1. grain-boundary Br in bcc Mo, S3 (111)[1-10] symmetric tilt boundary, most stable site, solute coverage of 1 atom per 0.69 nm²: DFT (r2SCAN) shortest Br-Mo distance from the solute 2.68 Å, Bader charge on the Br solute atom -0.65 e, Voronoi cell volume of the Br solute 19.2 Å^3